Simulation summary

Compound  Case  Functional  Remark  Bader charge on Al at the site of attack [e]  q_Bader(leaving O) [e]  Bader effective charge of the attacking H atom from the molecule [e]  Bader charge q(H) of the transferred atom [e]
amorphous Al2SiO5 network  reaction Al-O + H2 → Al-H + H-O of one molecule with one Al-O bond, in the product formed at one 1.92 Å bond chosen for its low-lying saddle point, between the attacked Al (bonded to 5 O) and the leaving O (bonded to 3 Al, at 124° and 127° to the bond)  r²SCAN+rVV10  a learned potential made the glass  2.46  -1.52  -0.68  0.59
amorphous LaAlO3 network  reaction Al-O + H2 → Al-H + H-O of one molecule with one Al-O bond, at one 1.78 Å bond picked for a low transition state, with the attacked Al bonded to 4 O, and the leaving O to 3 Al and 1 La at angles of 91°, 92° and 175° to the bond, with the molecule beside it, before it reacts  r²SCAN+rVV10  a learned potential made the glass  2.47  -1.64  0.03  -0.05